Simulation summary

compound  symmetry  case  method  remark  magnetic moment per atom [μB/atom]
tetragonal VRu₃Ge₂  P4/mmm, No. 123  (101) slab, film thickness 5.7 Å  GGA-PBEsol  -  0.0
cubic Mn₂ZnGa  Fm3̄m, No. 225  (110) slab, film thickness 4.1 Å  r²SCAN  -  2.0
Rh₅CoAl₄  -  (110) thin film, about 8 Å thick, with copper in place of the outermost aluminum  HSE  -  0.4
RuFe2Al3  P4/mmm  (110) surface, 4.1 Å film  PBEsol+SOC  -  0.7
rhombohedral TiPt₂Al₄  R3̄m, No. 166  (112̄0) slab, film thickness 10.7 Å  GGA-PBEsol  -  0.0
FePt3Ni3  Cm  -  GGA-PBEsol  -  0.8
tetragonal YFeB  P4/nmm, No. 129  (100) slab, film thickness 7.0 Å  PBEsol+SOC  -  0.1
UAu2  P6/mmm  (10-10) surface, 12.4 Å film  r²SCAN  not the ground state  1.1
tetragonal V₂PdAu₅  I4/mmm, No. 139  -  r²SCAN  -  0.8
CoFe  -  (110) thin film, about 8 Å thick, with platinum in place of the outermost iron  r²SCAN  -  1.8
hexagonal plutonium trichloride  P6₃/m, No. 176  (0001) slab, film thickness 6.2 Å  MVS  -  1.2
hexagonal GdPtP  P6̄m2, No. 187  (112̄0) slab, film thickness 4.1 Å  HSE  -  2.3
tetragonal Nd₂Fe₂O₃Se₂  I4/mmm, No. 139  -  r²SCAN  doubtful: the cell isn't fully relaxed  1.6
CoAg2Cu  R3m  (11-20) surface, 5.4 Å film  HSE  -  0.5
tetragonal MnAg₃Se₄  I4̄2m, No. 121  -  r²SCAN  -  0.3
tetragonal Fe₂ZrSi₂  I4/mmm, No. 139  (100) slab, film thickness 3.8 Å  r²SCAN  -  0.7
tetragonal Fe₄Co₃PtNi₂  P4mm, No. 99  (110) slab, film thickness 6.0 Å  r²SCAN  -  2.0
trigonal WCo₄Al  P3̄m1, No. 164  -  r²SCAN+rVV10  -  1.1
orthorhombic Ti₅Tl₃  Cmmm, No. 65  -  GGA-PBEsol  -  0.1
WRhNi6  I4/mmm  (100) surface, 7.3 Å film  HSE  -  0.6
tetragonal FeCoGa  I4mm, No. 107  (100) slab, film thickness 7.1 Å  r²SCAN  -  1.5
tetragonal Ti₅CrRh₄  P4/mmm, No. 123  (101) slab, film thickness 11.7 Å  GGA-PBEsol  -  0.1
triclinic Mg₃MnSn₂Br₁₈  P1̄, No. 2  -  HSE  -  0.1
orthorhombic IrCo  Pnma, No. 62  (100) slab, film thickness 9.1 Å  GGA-PBEsol  -  0.8
orthorhombic CaNi₂O₅  Pmmn, No. 59  (100) slab, film thickness 5.4 Å  vdW-DF2  -  0.2
monoclinic Na₂Li₂NpO₅  Cm, No. 8  (010) slab, film thickness 9.0 Å  GGA-PBEsol  -  0.1
trigonal FeCo₄Ni  P3m1, No. 156  (112̄0) slab, film thickness 6.1 Å  GGA-PBEsol  -  1.7
orthorhombic Fe₃Ir  Pmmn, No. 59  -  PBEsol+SOC  -  0.0
hexagonal Mn₃Cu₄Ge₂  P6̄2m, No. 189  (101̄0) slab, film thickness 17.9 Å  HSE  -  1.3
Fe6Pd3PtNi4  P1  -  GGA-PBEsol  -  1.5
tetragonal BaEuTi₂O₅  I4mm, No. 107  -  HSEsol  -  0.8
monoclinic Ti₂ZrMoTe₈  P2/m, No. 10  free-standing 2D crystal, thickness of 2 layers  DFT-LDA  not the ground state  0.0